{"formula": "reaction Ru(hfac)* → Ru* + hfac* on Ru(0001)", "case": "hfac: hexafluoroacetylacetonate", "xc": "rev-vdW-DF2", "remark": "an earlier saddle may be higher", "Ru-O separation at the saddle point for the dissociating bond [Å]": 2.83, "magnitude of the imaginary frequency at the transition state in the rigid-slab approximation [cm⁻¹]": 21, "net Bader charge on the adsorbate in the activated complex [e]": -1.34, "zero-point vibrational energy correction to the forward reaction barrier [eV]": -0.02}